{"formula": "alpha-neodymium sesquisulfide", "xc": "r²SCAN", "compression modulus [GPa]": 80}